First-principles data

## rutile MgF2 (space group P4_2/mnm), Au dopant on a Mg site, doped at 1 in 8, biaxially strained by +1.5% in the (001) plane
AM05 results
energy of substitution: 9.33 eV

## Ta2NbC3 (space group C2/m), S substituting for C (site 2 of 2), 1 in 15
PET-OMat-S (machine-learned potential) results
energy of substitution: 0.82 eV

## TiTaC (space group Imma), Sc substituting for Ti, 1 in 8
PET-MAD-S 1.6 (machine-learned potential) results
energy of substitution: 0.54 eV

## Rb (space group Im-3m), Cs substituting for Rb, 1 in 32
DFT (PBEsol) results
energy of substitution: -0.01 eV

## SnGe4 (space group Cm), Sb dopant on a Sn site (site 2 of 2), site fraction 1/6
DFT (PBE) results
remark: doubtful: it includes the strain energy of another functional's geometry
energy of substitution: 0.43 eV

## Cu2CeGe2 (space group I4/mmm), Sb dopant on a Ge site, site fraction 1/10
PET-OMat-S (machine-learned potential) results
energy of substitution: 0.33 eV

## MoSeTe (space group P-6m2), As dopant on a Se site, site fraction 1/8
DFT-LDA results
energy of substitution: 1.14 eV

## rhombohedral Al4C3 (space group R-3m), Hg dopant on an Al site (site 1 of 2), site fraction 1/16
PET-OMat-S (machine-learned potential) results
energy of substitution: 5.30 eV

## ZrHfC2 (space group R-3m), B dopant on a C site, site fraction 1/32
DFT (PBEsol) results
remark: doubtful
energy of substitution: 1.19 eV

## IrO2 (space group P42/mnm), Ta substituting for Ir, 1 in 8
DFT (PBEsol) results
energy of substitution: -5.75 eV

## Bi3SbSeTe5 (space group P1), Sn dopant on a Bi site (next to 1 Se and 5 Te), site fraction 1/9
PBE+D3(BJ) results
remark: doubtful
energy of substitution: 0.04 eV

## Ti2ZrHfSi8 (space group Cm), vanadium dopant on a Ti site, site fraction 1/4
MACE-MPA-0 (machine-learned potential) results
energy of substitution: 1.07 eV

## KO3Br (space group R3m), Rb dopant on a K site, site fraction 1/7
r2SCAN meta-GGA results
energy of substitution: -0.05 eV

## AlGaAs2 (space group P3m1), Mg dopant on an Al site (site 3 of 3), site fraction 1/9
r2SCAN meta-GGA results
energy of substitution: 0.83 eV

## fluorite-type CoSi2, As dopant on a Si site, site fraction 1/16
DFT (PBE) results
energy of substitution: 0.77 eV

## Al4In2PAs5 (space group P3m1), Be dopant on an Al site (next to 2 Al, 3 As and 3 P), site fraction 1/12
PET-OMat-S (machine-learned potential) results
energy of substitution: 1.04 eV

## Cd2SeTe (space group P3m1), As dopant on a Se site, site fraction 1/9
r2SCAN meta-GGA results
energy of substitution: 1.98 eV

## A15 GaMo3 (space group Pm-3n), Zn dopant on a Ga site, site fraction 1/8
PET-MAD-S 1.6 (machine-learned potential) results
energy of substitution: 0.62 eV

## YAl2 (space group Fd-3m), Si substituting for Al, 1 in 16
r2SCAN meta-GGA results
energy of substitution: 0.05 eV

## GeSi9 (space group R3m), As substituting for Si (site 4 of 9), 1 in 27
DFT-LDA results
remark: doubtful: it includes the strain energy of another functional's geometry
energy of substitution: 0.51 eV

## TaSiC2 (space group P3m1), P dopant on a C site (site 3 of 6), site fraction 1/18
DFT (PBEsol) results
energy of substitution: 0.39 eV

## TiSnS4 (space group P3m1), In substituting for Sn, 1 in 4
DFT-LDA results
remark: doubtful: it includes the strain energy of another functional's geometry
energy of substitution: 0.61 eV

## AlScO3 (space group R32), Ga dopant on an Al site, site fraction 1/8
r2SCAN meta-GGA results
energy of substitution: 3.02 eV

## HgSiN2 (space group R3m), In dopant on a Si site, site fraction 1/7
PET-OMat-S (machine-learned potential) results
energy of substitution: 1.27 eV